Calculated properties

compound, space group, case, theory, result
AlV4MgC2, P-6m2, "thallium dopant on an aluminum site (Tl_Al), 1 in 4", r2SCAN, "near-Fermi-level density of states (DOS, window half-width ≈ 0.4 eV) 0.620 states/eV per atom"
ZrRu2PbO6, R3, "silver dopant on a lead site (Ag_Pb), 1 in 4", HSE06, "near-Fermi-level density of states (DOS, window half-width ≈ 0.4 eV) 0.087 states/eV per atom; spin polarization P close to the Fermi level -83.90 %; total spin magnetic moment of the cell 9 μ_B; maximum spin magnetic moment on a single atom 1.151 μ_B"
ZnAg3Sc2Mg2, P-4m2, -, SG4, "near-Fermi-level density of states (DOS, window half-width ≈ 0.4 eV) 0.585 states/eV per atom"
fluorite-type PtSn2, Fm-3m, "W substituting for Pt, 1 in 8", PBEsol, "near-Fermi-level density of states (DOS, window half-width ≈ 0.4 eV) 0.429 states/eV per atom"
GeSi8C3, Pmm2, "neutral Si vacancy (site 1 of 5), 24-atom cell", revTPSS, "near-Fermi-level density of states (DOS, window half-width ≈ 0.4 eV) 0.210 states/eV per atom"
Zn8Ni4Y, C2/m, -, r2SCAN, "near-Fermi-level density of states (DOS, window half-width ≈ 0.4 eV) 0.494 states/eV per atom"
ZnSr2Ba, C2/m, -, r2SCAN, "near-Fermi-level density of states (DOS, window half-width ≈ 0.4 eV) 0.967 states/eV per atom"
IrPdGe2, Pmn21, -, r²SCAN+SOC, "near-Fermi-level density of states (DOS, window half-width ≈ 0.4 eV) 0.215 states/eV per atom"
Hf4CN2, I-4m2, -, r2SCAN, "near-Fermi-level density of states (DOS, window half-width ≈ 0.4 eV) 0.467 states/eV per atom"
NbAgGa2, P4/mmm, -, SOGGA, "near-Fermi-level density of states (DOS, window half-width ≈ 0.4 eV) 0.334 states/eV per atom"
Ag3Au13, Amm2, "neutral gold-site vacancy (V_Au) (site 1 of 7), 32-atom cell", MS0, "near-Fermi-level density of states (DOS, window half-width ≈ 0.4 eV) 0.275 states/eV per atom"
AgTi2ZrN, P4/mmm, -, r²SCAN+SOC, "near-Fermi-level density of states (DOS, window half-width ≈ 0.4 eV) 0.742 states/eV per atom"